r²SCAN+U predicts that Ni2FeRuO6 (R3, no. 146) has a share of a twist's cost that competing couplings take away of 5 %.